crystal	space group	method	remark	E_form [eV atom⁻¹]
TaNbN	P4/nmm	DFT-LDA	doubtful: it includes the strain energy of another functional's geometry	-1.12